Simulation summary

Q: What does ωB97X-D3(BJ) give for the bimolecular gas-phase exchange Hf(C₂H₅)Cl₃ + Zn(C₂H₅)₂ → Hf(C₂H₅)₂Cl₂ + Zn(C₂H₅)Cl?
A: The reaction entropy change ΔS at 298 K and a pressure of 1 bar is -2.2 J/(mol K) and the zero-point vibrational energy contribution to the heat of reaction is -2.0 kJ/mol.

Task: estimate the PBEsol ΔSCF on r2SCAN+rVV10 geometries result for a Si atom (bonded to 2 H and 2 Cl) of intact adsorbed SiH2Cl2 on clean a-Al₂O₃ slab (coverage = 0.90/nm2) (remark: its lab check passed, but had no case like this; one small patch, and a learned potential made the glass; at best metastable, as a reacted form is lower).
Answer: Si 2p3/2 BE (vs. E_vac of the adsorbate-free surface, one-point calibration to experiment) 108.59 eV

Q: What does r2SCAN+rVV10//rev-vdW-DF2 give for the reaction Ir(EtCp)(cod)* → Ir(cyclo[CCH2CH2CHCHCH2CH2CH])(EtCp)* + H* on Ir(211) precovered with 5.5 H per nm² (1.82 nm² cell, cod: 1,5-cyclooctadiene) (remark: the same calculation in rev-vdW-DF2 missed its lab check on clean surfaces' barriers; the barrier may be far too high, as the path may not begin at the reactant's lowest pose; the clean surface was searched harder than the layer)?
A: The transition-state energy relative to that on the clean surface, both referenced to the gas phase is 1.81 eV.

Task: estimate the r²SCAN result for an O atom (bonded to 4 Zn; 3.18 Å from the defect) at interstitial H (charge +1; as a hydroxyl; nearest metals Zn at 2.3 Å, Zn at 2.4 Å, Zn at 2.6 Å, Zn at 2.7 Å and Zn at 2.8 Å) in In-Zn-O in the amorphous phase (In:Zn at. ratio 1:5) (remark: not checked against measurements; a learned potential made the glass; includes a lasting rearrangement of the glass; without the cell's charged background, about 0.2 eV higher per unit of positive charge; with the core hole its sign may differ).
Answer: initial-state ΔBE(O 1s) vs. the O mean in the defect-free film 0.31 eV and initial-state O 1s core-level binding energy shift relative to the same atom in the defect-free structure 0.14 eV

Q: What does r2SCAN ΔSCF on HSE06 geometries give for an Al atom (bonded to 1 H at 1.61 Å and 3 O at 1.71 to 1.80 Å; bonded to the added H; 4.3 Å into the amorphous Al2O3 from the interface at the Ga face (0001) of GaN) at interstitial H (charge -1; 3.3 Å into the amorphous Al2O3 from the interface at the Ga face (0001) of GaN) in a stack of Al₂O₃ layer on the (0001) surface of GaN (remark: atoms' shifts narrowly missed their lab check; one small model of the interface; the glass has partly ordered; includes a wider rearrangement of the stack; the frozen core made Al's shifts 12% off in test molecules)?
A: The defect-induced shift in the Al 2p binding energy of the same atom is -0.56 eV.

Q: What does RPBE ΔSCF on r2SCAN+rVV10 geometries give for an S atom (in OS; bonded to O, and to Ti of the surface) of reacted SOCl2 (split into OS (on Ti) and 2 × Cl (on Ti)) on clean (100) surface of TiN (coverage = 0.86/nm2) (remark: its lab check passed, but had no case like this; other products may be lower)?
A: The S 2p3/2 binding energy (referenced to the Fermi level, calibrated to one measured line) is 161.91 eV.

Q: What does r2SCAN+rVV10//rev-vdW-DF2 give for SiH₂Cl on Co/Si-terminated CoSi(100) with 4.3 preadsorbed PF₃ per nm² (supercell area of 1.17 nm²) (remark: the same calculation in rev-vdW-DF2 missed its lab check on clean surfaces; the slab's lower magnetic state isn't used)?
A: The E_f [SiH₄(g)/HCl(g)/H₂(g) reference] is -1.83 eV and the ΔE_ads relative to the clean surface (positive = weaker adsorption) is 0.71 eV.

Task: estimate the HISS result for a V_N–H pair near the Si₃N₄/GaN heterointerface on the polar faces (depth 1.4 Å in the GaN, Ga-polar (0001) face against Si₃N₄, interface 1) (remark: one site in one model; the glass itself may hold the carrier; the passivant doesn't stay bonded at the defect; its depth differs with its charge; the same calculation in HSE06 missed its lab check).
Answer: (+4/+2) charge transition level above the VBM of GaN 0.53 eV

Q: What does PBEsol ΔSCF on r2SCAN+rVV10 geometries give for a surface N atom (bonded to 2 H and Si, and to Zr of the adsorbate; donating an H bond to N; level with the adsorbate-free surface's top heavy atom; one of 2 alike) beside intact adsorbed ZrCl4 on β-Si3N4(10-10) with 4.5 NH2 and 4.5 NH per nm² (coverage 0.76 per nm²) (remark: its lab check passed, but had no case like this)?
A: The N 1s BE (vs. E_vac of the adsorbate-free surface, one-point calibration to experiment) is 402.70 eV and the N 1s binding energy shift relative to the substrate peak is 1.22 eV.

Task: estimate the rev-vdW-DF2 result for an ordered monolayer of the phosphonic acid C12H27O3P (R-PO(OH)2 → RPO3H* + ½ H2, R = dodecyl) on clean Ru(101̄0) (Γ = 3.49 molecules nm⁻², 2/cell).
Answer: number of gauche defects in the chains 0 per cell, average number of molecule–surface bonds 2 per molecule and avg. bond length, adsorbate O to substrate Ru 2.09 Å

Q: What does PBE0-D3(BJ)//ωB97X-D3(BJ) give for the gas-phase ligand exchange PtH2(MeCp)(CH3) + SiH4 → PtH3(MeCp) + SiH3CH3 (remark: not checked against measurements)?
A: The ΔH of reaction at 298 K is -64.8 kJ/mol.

Task: estimate the HISS result for an O vacancy with added NH near the a-HfO₂/a-SiO₂ interface (0.3 Å deep in a-HfO₂, measured from interface 1) (remark: one site in one model; not checked against measurements).
Answer: binding energy (positive if bound) relative to a free NH radical, charge +1 before and after 4.77 eV and binding energy (positive if bound) relative to a free NH radical, charge 0 before and after 6.20 eV